We ran MS-PBEl on In2SeS4 (C2/m) (remark: doubtful: it includes the strain energy of another functional's geometry) and found that its energy of mixing from In2Se5 and In2S5 in the C2/m structure is -80.78 meV/atom.